aluminum monotelluride (AlTe) (P6_3/mmc, #194) / r2SCAN+rVV10 / sliding energy barrier 1.20 meV/Å² / interlayer slip barrier (harder-to-shear interface if there are two) 1.20 meV/Å²
TaBSe (R-3m, #166) / vdW-DF-cx / sliding energy barrier 3.39 meV/Å² / interlayer slip barrier (harder-to-shear interface if there are two) 3.39 meV/Å²